formula, case, method, remark, result
gaseous Te(SiH3)Cl, name: chloro(silyl)tellurium, binary-encounter-Bethe (BEB) theory on Hartree-Fock orbitals with an ωB97M-V threshold, not checked against measurements, maximum total ionisation cross section by electron impact 12.6 Å²; electron energy at the peak of the ionisation cross section 59 eV
gaseous SnCl4(thf), name: tetrachloro(tetrahydrofuran)tin, binary-encounter-Bethe (BEB) theory on Hartree-Fock orbitals with an ωB97M-V threshold, not checked against measurements, maximum total ionisation cross section by electron impact 25.8 Å²; electron energy at the peak of the ionisation cross section 74 eV
gaseous Ru(acac)(cod), "name: (acetylacetonato)(1,5-cyclooctadiene)ruthenium", binary-encounter-Bethe (BEB) theory on Hartree-Fock orbitals with an ωB97M-V threshold, not checked against measurements; Hartree-Fock's electronic state may differ from DFT's, maximum total ionisation cross section by electron impact 38.7 Å²; electron energy at the peak of the ionisation cross section 78 eV
gaseous Al(OAc)3, name: tris(acetato)aluminium, binary-encounter-Bethe (BEB) theory on Hartree-Fock orbitals with an ωB97M-V threshold, not checked against measurements, maximum total ionisation cross section by electron impact 21.9 Å²; electron energy at the peak of the ionisation cross section 92 eV
gaseous InClI2, name: chlorodiiodoindium, binary-encounter-Bethe (BEB) theory on Hartree-Fock orbitals with an ωB97M-V threshold, not checked against measurements, maximum total ionisation cross section by electron impact 16.4 Å²; electron energy at the peak of the ionisation cross section 62 eV
gaseous SF6, name: sulfur hexafluoride, binary-encounter-Bethe (BEB) theory on Hartree-Fock orbitals with an ωB97M-V threshold, its ionization threshold is unsure, maximum total ionisation cross section by electron impact 7.92 Å²
gaseous Ge(O)Me2, name: dimethyloxogermanium, binary-encounter-Bethe (BEB) theory on Hartree-Fock orbitals with an ωB97M-V threshold, not checked against measurements, maximum total ionisation cross section by electron impact 10.4 Å²; electron energy at the peak of the ionisation cross section 76 eV
gaseous GaH2(OiPr), name: dihydrido(isopropoxo)gallium, binary-encounter-Bethe (BEB) theory on Hartree-Fock orbitals with an ωB97M-V threshold, not checked against measurements, maximum total ionisation cross section by electron impact 13.1 Å²; electron energy at the peak of the ionisation cross section 80 eV
gaseous IrF2(OH), name: difluoro(hydroxo)iridium, binary-encounter-Bethe (BEB) theory on Hartree-Fock orbitals with an ωB97M-V threshold, not checked against measurements; Hartree-Fock's electronic state may differ from DFT's, maximum total ionisation cross section by electron impact 8.12 Å²; electron energy at the peak of the ionisation cross section 104 eV
gaseous HfCl(NH3), name: amminechlorohafnium, binary-encounter-Bethe (BEB) theory on Hartree-Fock orbitals with an ωB97M-V threshold, not checked against measurements; its ionization threshold is unsure; Hartree-Fock's electronic state may differ from DFT's, maximum total ionisation cross section by electron impact 12.9 Å²; electron energy at the peak of the ionisation cross section 57 eV
gaseous BH2(PH3), name: dihydrido(phosphine)boron, binary-encounter-Bethe (BEB) theory on Hartree-Fock orbitals with an ωB97M-V threshold, not checked against measurements, maximum total ionisation cross section by electron impact 7.78 Å²; electron energy at the peak of the ionisation cross section 60 eV
gaseous Ge(OH)(OtBu), name: (tert-butoxo)(hydroxo)germanium, binary-encounter-Bethe (BEB) theory on Hartree-Fock orbitals with an ωB97M-V threshold, not checked against measurements, maximum total ionisation cross section by electron impact 16.3 Å²; electron energy at the peak of the ionisation cross section 80 eV
gaseous Me2C=CH2, name: isobutene, binary-encounter-Bethe (BEB) theory on Hartree-Fock orbitals with an ωB97M-V threshold, -, maximum total ionisation cross section by electron impact 10.2 Å²
gaseous W(OH)3, name: trihydroxotungsten, binary-encounter-Bethe (BEB) theory on Hartree-Fock orbitals with an ωB97M-V threshold, not checked against measurements; Hartree-Fock's electronic state may differ from DFT's; a ground state's spin is unsure, maximum total ionisation cross section by electron impact 10.5 Å²; electron energy at the peak of the ionisation cross section 86 eV
gaseous Zn(OtBu)2, name: bis(tert-butoxo)zinc, binary-encounter-Bethe (BEB) theory on Hartree-Fock orbitals with an ωB97M-V threshold, not checked against measurements, maximum total ionisation cross section by electron impact 26.2 Å²; electron energy at the peak of the ionisation cross section 82 eV
gaseous WO3, name: tungsten trioxide, binary-encounter-Bethe (BEB) theory on Hartree-Fock orbitals with an ωB97M-V threshold, not checked against measurements; Hartree-Fock's electronic state may differ from DFT's, maximum total ionisation cross section by electron impact 8.40 Å²; electron energy at the peak of the ionisation cross section 92 eV
gaseous MoCl2(CO)3, name: tricarbonyldichloromolybdenum, binary-encounter-Bethe (BEB) theory on Hartree-Fock orbitals with an ωB97M-V threshold, not checked against measurements; Hartree-Fock's electronic state may differ from DFT's; a ground state's spin is unsure, maximum total ionisation cross section by electron impact 17.7 Å²; electron energy at the peak of the ionisation cross section 83 eV
gaseous SiH3(OPh), name: (phenoxy)silane, binary-encounter-Bethe (BEB) theory on Hartree-Fock orbitals with an ωB97M-V threshold, not checked against measurements, maximum total ionisation cross section by electron impact 17.3 Å²; electron energy at the peak of the ionisation cross section 75 eV
gaseous SiMe(NH2)3, name: triamino(methyl)silane, binary-encounter-Bethe (BEB) theory on Hartree-Fock orbitals with an ωB97M-V threshold, not checked against measurements, maximum total ionisation cross section by electron impact 13.5 Å²; electron energy at the peak of the ionisation cross section 76 eV
gaseous TeEtF, name: ethylfluorotellurium, binary-encounter-Bethe (BEB) theory on Hartree-Fock orbitals with an ωB97M-V threshold, not checked against measurements, maximum total ionisation cross section by electron impact 10.9 Å²; electron energy at the peak of the ionisation cross section 72 eV
gaseous LaF3, name: lanthanum trifluoride, binary-encounter-Bethe (BEB) theory on Hartree-Fock orbitals with an ωB97M-V threshold, not checked against measurements; Hartree-Fock's electronic state may differ from DFT's, maximum total ionisation cross section by electron impact 7.43 Å²; electron energy at the peak of the ionisation cross section 108 eV
gaseous CHFBr, name: bromofluoromethyl radical, binary-encounter-Bethe (BEB) theory on Hartree-Fock orbitals with an ωB97M-V threshold, not checked against measurements, maximum total ionisation cross section by electron impact 6.71 Å²; electron energy at the peak of the ionisation cross section 78 eV
gaseous GaMe2(tBu), name: (tert-butyl)dimethylgallium, binary-encounter-Bethe (BEB) theory on Hartree-Fock orbitals with an ωB97M-V threshold, not checked against measurements, maximum total ionisation cross section by electron impact 19.9 Å²; electron energy at the peak of the ionisation cross section 74 eV
gaseous Sb(CF3), name: (trifluoromethyl)antimony, binary-encounter-Bethe (BEB) theory on Hartree-Fock orbitals with an ωB97M-V threshold, not checked against measurements, maximum total ionisation cross section by electron impact 8.28 Å²; electron energy at the peak of the ionisation cross section 85 eV
gaseous RhF2(OH), name: difluoro(hydroxo)rhodium, binary-encounter-Bethe (BEB) theory on Hartree-Fock orbitals with an ωB97M-V threshold, not checked against measurements; Hartree-Fock's electronic state may differ from DFT's, maximum total ionisation cross section by electron impact 7.70 Å²; electron energy at the peak of the ionisation cross section 111 eV
gaseous CrO2F, name: fluorodioxochromium, binary-encounter-Bethe (BEB) theory on Hartree-Fock orbitals with an ωB97M-V threshold, not checked against measurements; its ionization threshold is unsure; Hartree-Fock's electronic state may differ from DFT's, maximum total ionisation cross section by electron impact 5.94 Å²; electron energy at the peak of the ionisation cross section 118 eV
gaseous Hf(OEt)4, name: tetraethoxohafnium, binary-encounter-Bethe (BEB) theory on Hartree-Fock orbitals with an ωB97M-V threshold, not checked against measurements; Hartree-Fock's electronic state may differ from DFT's, maximum total ionisation cross section by electron impact 31.1 Å²; electron energy at the peak of the ionisation cross section 82 eV
gaseous Hf(OMe), name: methoxohafnium, binary-encounter-Bethe (BEB) theory on Hartree-Fock orbitals with an ωB97M-V threshold, not checked against measurements; its ionization threshold is unsure; Hartree-Fock's electronic state may differ from DFT's, maximum total ionisation cross section by electron impact 10.5 Å²; electron energy at the peak of the ionisation cross section 60 eV
gaseous GeMe3(NC4H8), name: trimethyl(pyrrolidino)germane, binary-encounter-Bethe (BEB) theory on Hartree-Fock orbitals with an ωB97M-V threshold, not checked against measurements, maximum total ionisation cross section by electron impact 24.3 Å²; electron energy at the peak of the ionisation cross section 73 eV
gaseous TiCl3(NHMe), name: trichloro(methylamido)titanium, binary-encounter-Bethe (BEB) theory on Hartree-Fock orbitals with an ωB97M-V threshold, not checked against measurements; Hartree-Fock's electronic state may differ from DFT's, maximum total ionisation cross section by electron impact 16.7 Å²; electron energy at the peak of the ionisation cross section 75 eV
gaseous MoO2(acac)2, name: bis(acetylacetonato)dioxomolybdenum, binary-encounter-Bethe (BEB) theory on Hartree-Fock orbitals with an ωB97M-V threshold, not checked against measurements; Hartree-Fock's electronic state may differ from DFT's, maximum total ionisation cross section by electron impact 32.4 Å²; electron energy at the peak of the ionisation cross section 88 eV
gaseous NF2, name: nitrogen difluoride, binary-encounter-Bethe (BEB) theory on Hartree-Fock orbitals with an ωB97M-V threshold, not checked against measurements, maximum total ionisation cross section by electron impact 3.49 Å²; electron energy at the peak of the ionisation cross section 122 eV